DFT results

RePt9 [P-6m2, hexagonal] by PET-OMat-S (machine-learned potential) → VRH shear modulus G 47.40 GPa, Young's modulus E in the Hill approximation 133.9 GPa, elastic constant C11 326.8 GPa, elastic constant C12 226.8 GPa, elastic constant C13 203.0 GPa, elastic constant C33 371.3 GPa